{"formula": "Ra₂Cu₂CmNbO₈", "sg": "P4/mmm", "xc": "r2SCAN+U", "unsigned on-site spin magnetic moment (Cu, w/ SOC) [Bohr magnetons]": 0.58, "size of the spin moment μ_S per curium atom with spin-orbit interaction included [Bohr magnetons]": 6.32}
{"formula": "Cl₈NaPb₂Pu", "sg": "P2/m", "xc": "r2SCAN+U", "unsigned on-site spin magnetic moment (Pu, w/ SOC) [Bohr magnetons]": 4.56, "total spin moment M_spin with spin–orbit coupling (SOC) [μB per formula unit]": 4.85}
{"formula": "Fe₃PdPt₁₂", "sg": "P4/mmm", "xc": "r2SCAN", "unsigned on-site spin magnetic moment (Fe, w/ SOC) [Bohr magnetons]": 3.55, "total spin moment M_spin with spin–orbit coupling (SOC) [μB per formula unit]": 14.51}
{"formula": "FePt2Zn", "sg": "Pmmm", "xc": "r2SCAN", "unsigned on-site spin magnetic moment (Fe, w/ SOC) [Bohr magnetons]": 3.38, "unsigned on-site spin magnetic moment (Pt, w/ SOC) [Bohr magnetons]": 0.27, "total spin moment M_spin with spin–orbit coupling (SOC) [μB per formula unit]": 3.81}
{"formula": "Na3NpV2S6", "sg": "C2/m", "xc": "r2SCAN", "unsigned on-site spin magnetic moment (Np, w/ SOC) [Bohr magnetons]": 2.95, "unsigned on-site spin magnetic moment (V, w/ SOC) [Bohr magnetons]": 2.04, "total spin moment M_spin with spin–orbit coupling (SOC) [μB per formula unit]": 7.87}
{"formula": "Tl3Bi3VS8", "sg": "R-3m", "xc": "r2SCAN+rVV10", "unsigned on-site spin magnetic moment (V, w/ SOC) [Bohr magnetons]": 1.47, "total spin moment M_spin with spin–orbit coupling (SOC) [μB per formula unit]": 0.98}
{"formula": "BaBiCoO4", "sg": "P-1", "xc": "r2SCAN+U", "unsigned on-site spin magnetic moment (Co, w/ SOC) [Bohr magnetons]": 2.73}
{"formula": "K₂NpO₈P₂", "sg": "P3̄", "xc": "r2SCAN", "unsigned on-site spin magnetic moment (Np, w/ SOC) [Bohr magnetons]": 2.50}
{"formula": "AsCr₂Te₆", "sg": "P3̄1m", "xc": "r2SCAN+rVV10", "unsigned on-site spin magnetic moment (Cr, w/ SOC) [Bohr magnetons]": 3.08, "unsigned on-site spin magnetic moment (Te, w/ SOC) [Bohr magnetons]": 0.15}
{"formula": "MnSnO4", "sg": "Cmmm", "xc": "r2SCAN+U", "unsigned on-site spin magnetic moment (Mn, w/ SOC) [Bohr magnetons]": 2.65}
{"formula": "MgNa₂Te₄U", "sg": "P2/m", "xc": "r2SCAN+rVV10", "unsigned on-site spin magnetic moment (U, w/ SOC) [Bohr magnetons]": 2.05, "total spin moment M_spin with spin–orbit coupling (SOC) [μB per formula unit]": 1.93}
{"formula": "BiFePd₆", "sg": "P4/mmm", "xc": "r2SCAN", "unsigned on-site spin magnetic moment (Fe, w/ SOC) [Bohr magnetons]": 3.65}